Task: estimate the DD-r2SCANH with spin-orbit coupling result for GaAl3O6 (No. 2).
Answer: energy by which the lowest direct gap exceeds the band gap with the DD-r2SCANH functional 0.16 eV

Task: estimate the DD-r2SCANH with spin-orbit coupling result for Cu2ZnIn2S5 (No. 8).
Answer: energy by which the lowest direct gap exceeds the band gap with the DD-r2SCANH functional 0.00 eV

Q: What does DD-r2SCANH with spin-orbit coupling give for Mg3Hg2Se5 (No. 36)?
A: The energy by which the lowest direct gap exceeds the band gap with the DD-r2SCANH functional is 0.00 eV.

Q: What does DD-r2SCANH with spin-orbit coupling give for Zn3BeSe4 (No. 215)?
A: The energy by which the lowest direct gap exceeds the band gap with the DD-r2SCANH functional is 0.00 eV.